DFT-PBEsol run on Cs₃KIn₆ in I4̄m2 finished: VRH shear modulus G = 10.86 GPa, Young's modulus E in the Hill approximation = 27.13 GPa, highest Γ-point phonon frequency of the simulation cell = 202.0 cm^-1, Poisson's ratio (Voigt–Reuss–Hill average) = 0.249, polycrystalline longitudinal elastic wave velocity vl = 2.572 km/s, aggregate shear-wave velocity VS = 1.487 km/s
DFT-HSE06 run on CsAuH₃(100) in I4/mmm, 6.2 Å film finished: calculated bandgap = 4.45 eV
DFT (LDA) run on Mo₂SSe₂Te in Cm (remark: doubtful: it includes the strain energy of another functional's geometry) finished: E_f = -0.69 eV/atom
r²SCAN+D3(BJ) run on Mo3VS5Se3 in Pm finished: lattice parameter along the a axis = 5.579 Å, unit-cell edge length b = 3.221 Å, c-axis lattice parameter = 12.42 Å
DFT-r2SCAN run on KNa₂NiO₂ in I4/mmm, Mn on the Ni site, 1 in 5 (remark: doubtful: the cells may be in different spin or electronic states, so their differences needn't come from the stated change) finished: lattice parameter along the a axis = 4.656 Å, c-axis lattice parameter = 9.112 Å, mean distance between the dopant and its 2 nearest neighbours = 1.817 Å, ΔV_atom/V_atom = 2.209 %
DFT-r2SCAN run on Sc₃SnN₂ in P6₃/mmc, neutral Sc on the Sn site, 36-atom cell, from the pure elements finished: E_f = 1.81 eV
r²SCAN+SOC run on Cs2TcBr6 in Fm-3m (remark: doubtful: it includes the strain energy of another functional's geometry) finished: E_f = -1.32 eV/atom
DFT-r2SCAN run on Rh2WO6 in P42/mnm finished: N(E) within ~0.4 eV of EF = 0.213 states/eV per atom
LC-ωPBE run on MgCN₂ in R3̄m, W on the Mg site, 1 in 13 (remark: doubtful: the run may have ended in a false, metastable or unconverged electronic or spin state) finished: calculated largest energy gap near the Fermi level = 2.929 eV, calculated E_gap (HOMO-LUMO) = 0.000 eV
DFT-PBEsol run on LaNiBi in F-43m finished: C44 = 28.40 GPa, Poisson's ratio (Voigt–Reuss–Hill average) = 0.277, polycrystalline longitudinal elastic wave velocity vl = 3.852 km/s, aggregate shear-wave velocity VS = 2.138 km/s, elastic Debye temperature θD = 244.9 K
rVV10 run on hexagonal GaTe in P6₃/mmc, Ca on the Ga site, 1 in 16 finished: N(E) within ~0.4 eV of EF = 0.125 states/eV per atom
HSE06+D3(BJ) run on W₂N₃ in P6₃/mmc, F on the N site (6-fold site), 4.17% F finished: N(E) within ~0.4 eV of EF = 0.235 states/eV per atom
DFT-PBEsol run on V₅W₃Pd₄ in I4mm finished: polycrystalline longitudinal elastic wave velocity vl = 4.718 km/s, aggregate shear-wave velocity VS = 1.597 km/s, elastic Debye temperature θD = 223.2 K
DFT-PBEsol run on CaBiO₃(010) in P2₁/c, 6.0 Å film finished: electron affinity χ = 4.45 eV
HSE12 run on Mg₂Ge in P6̄2m finished: calculated bandgap = 0.00 eV [experimental value: Mg2Ge (cubic, Fm-3m): band gap = 0.55 eV]
DFT-r2SCAN run on CrFeCoGa in F-43m (remark: doubtful: it includes the strain energy of another functional's geometry) finished: E_f = 0.02 eV/atom